In₁₀Li₅As in P4/mmm by r²SCAN+rVV10, from the optical spectrum => Drude plasma frequency 6.10 eV
MoWV in P3m1, (0001) facet by r2SCAN => surface energy 3.50 J m⁻²
BaSeF in C2/m by r²SCAN, for the best-conducting or the mean polarisation => photon energy at which the interband ε2 reaches 1 for the best-conducting or the mean polarization 0.46 eV, first plasmon energy Ep (best-conducting or mean polarisation) 2.20 eV
SnHfSe₄ in P4₁22 by HSE06 => theoretical bandgap energy 1.02 eV
Ni₈LaSr₂CsP₈ in P4/nmm by r2SCAN => E_f -0.83 eV atom⁻¹
Lu₃LaTe₆ in C2/m by HSE06 => volume per atom 36.0 Å³ per atom
LiBiSe2 in R-3m by r²SCAN+rVV10 => bulk modulus K 43 GPa
PdLu₂C₃ in P4/nmm by r2SCAN => E_f -0.32 eV atom⁻¹
Bi8WMo2TeO24 in P21 by r2SCAN => ρ 8.60 g/cc, E_hull (compound itself excluded from the hull) 12 meV/atom, cohesive energy per atom 4.64 eV atom⁻¹
ZnCuScP₂ in P3m1 by HSE06 => magnetization M 0.00 μ_B/atom
NbZrB₂S in P3m1 by r2SCAN => bulk modulus K 204 GPa
Bi₄As₄O₁₁S in P1, (11̄0) facet by r²SCAN+D4 (remark: perhaps lowered by a distortion) => surface energy 0.48 J m⁻²